First-principles data

Calculations on a surface Ni atom (bonded to 4 Si, and to Cl of the adsorbate; 0.1 Å above the adsorbate-free surface's top heavy atom) beside reacted AlMeCl2 (split into AlCl2 (on Ni and Si) and CH3 (on Si)) on clean (010)-oriented NiSi surface (Pnma convention, b shorter than a and c) (coverage 0.89 per nm²) with PBEsol ΔSCF on r2SCAN+rVV10 geometries (remark: its lab check passed, but had no case like this; the thin slab distorts; the surface is metastable, as it has a lower form; other products may be lower) yield a core-level Ni 2p3/2 binding-energy shift (relative to the substrate's own line) of -0.93 eV.
Calculations on a freestanding (111) thin film (t = 3.11 nm) of iridium in No. 225 (14 atomic layers, with 7.8 O atoms/nm² adsorbed in an ordered layer on the top face, 300 K, current along [1-21]) with RPBE on rescaled r2SCAN geometries (remark: not checked against measurements) yield a ballistic conductance per width of 59.3 G₀/nm, a ballistic conductance per cross-sectional area of 1.46 ×10¹⁵ S/m², a ratio to the bulk's ballistic conductance per area of 0.740, a ratio to the bulk's conductivity (at the same constant relaxation time) of 0.574 and a ratio to the clean film's ballistic conductance (along the same crystal direction) of 0.881.
Calculations on the bcc Ta(110) / Al-terminated θ-CuAl2(110) junction (listed from the bottom up, matched at 10:4 surface cells, strained by up to 1.4%, each crystal's close-packed rows turned from the last one's by 3°) with LAK + Landauer transport (remark: the same calculation in r2SCAN missed its lab check on sharp joins of pure metals; an idealized interface; may not be converged; a lower structure may exist) yield a specific resistance of 1.33 fΩ m², a mean electron reflection probability (incident from the lower Ta) of 71.9 %, a mean electron reflection probability (incident from the upper CuAl2) of 48.6 % and a Landauer conductance per area of 0.4532 ×10¹⁵ S/m².
With RPBE//r2SCAN+rVV10, we obtain for the etch step CH3Cl(g) → CH3 (on 3 Mo) + Cl (on 3 Mo) (CH3Cl breaking its C-Cl bond) on clean Mo(110) slab (1.12 nm² cell) (remark: not checked against measurements; its electronic state is in doubt) an adsorption energy before reaction (negative if bound) of -0.01 eV.
Calculations on a random atom in underdense amorphous InGaZnO4 of density 5.53 g/cm³ (defect-free) with r2SCAN ΔSCF (remark: not checked against measurements; a learned potential made the glass) yield a core-level O 1s binding-energy shift (relative to its element's mean in the defect-free film, mean over the 10 sites where it's bonded to 1 In, 1 Ga and 1 Zn) of -0.13 eV, a core-level O 1s binding-energy shift (relative to its element's mean in the defect-free film, mean over the 4 sites where it's bonded to 1 In, 1 Ga and 2 Zn) of 0.28 eV, a core-level Zn 2p binding-energy shift (relative to its element's mean in the defect-free film, mean over 16 sites) of 0.00 eV, a core-level Zn 2p binding-energy shift (relative to its element's mean in the defect-free film, lowest of 16 sites) of -0.38 eV, a core-level Zn 2p binding-energy shift (relative to its element's mean in the defect-free film, highest of 16 sites) of 0.35 eV and a scatter (1σ) of the core-level Zn 2p binding-energy shift (over 16 sites) of 0.21 eV.
Calculations on the gas-phase dissociative electron attachment e⁻ + Hf(OtBu)4 → Hf(OtBu)3⁻ + OtBu with PBE0-D3(BJ)//ωB97X-D3(BJ) (remark: not checked against measurements) yield a thermochemical threshold energy at 0 K of 4.77 eV.
With DFT-PBEsol, we obtain for wurtzite GaN alloyed with Zn and Si at 8.33% and 8.33% of the cation sites, respectively ((0001) film at -2% biaxial strain, one quasi-random Ga40Zn4Si4N48 cell) (remark: not checked against measurements) a static permittivity perpendicular to c (at fixed strain) of 9.83 and a static permittivity along c (at fixed strain) of 11.32.
With r2SCAN+rVV10//rev-vdW-DF2, we obtain for Mo(C6H6)2(g) + 4 SiHCl3(g) → MoSi2(s) + 2 C6H6(g) + 2 SiCl4(g) + 4 HCl(g) (remark: this method missed its lab check, putting depositions too far uphill) an electronic reaction energy of 0.18 eV, a reaction free energy with each gas at 1 bar (200 °C) of -1.62 eV, a reaction free energy with each gas at 1 bar (300 °C) of -1.98 eV and a reaction free energy with each gas at 1 bar (400 °C) of -2.34 eV.